Simulation summary

PW91 gives a free-standing 2D crystal of FeSe (remark: doubtful) a DOS within ~0.2 eV of EF of 0.712 states/eV per atom.

DFT-PBE gives hexagonal La2O3 [P-3m1] (+2% uniaxial strain along [0001]) a cell parameter a of 3.919 Å, a unit cell dimension c of 6.306 Å, a ρ of 6.451 g/cc, a mean nearest-neighbour distance of 2.440 Å, a shortest bond length from O to its first coordination sphere of 2.362 Å and a maximum first-shell bond length around oxygen of 2.752 Å. Experimentally, unstrained La2O3 (P-3m1) has a density of 6500 kg/m³. Experimentally, unstrained La2O3 (hP5, P-3m1) has a = 3.94 Å.